First-principles data

Calculations on Sc3HfCu2 in P4/mmm with DFT (r2SCAN) yield a Sc 3d PDOS per atom integrated over occupied states of 1.9, a centre of gravity of the occupied Sc 3d states with respect to the Fermi energy of -1.61 eV, a Hf 5d PDOS per atom integrated over occupied states of 3.2, a centre of gravity of the occupied Hf 5d states with respect to the Fermi energy of -1.06 eV, a Cu 3d PDOS per atom integrated over occupied states of 9.7 and a centre of gravity of the occupied Cu 3d states with respect to the Fermi energy of -3.39 eV. Calculations on BeFeF5 in #62 with r2SCAN+U yield a Fe 3d PDOS per atom integrated over occupied states of 5.5, a centre of gravity of the occupied Fe 3d states with respect to the top of the valence band of -4.58 eV, a F 2p PDOS per atom integrated over occupied states of 5.7 and a centre of gravity of the occupied F 2p states with respect to the top of the valence band of -1.75 eV.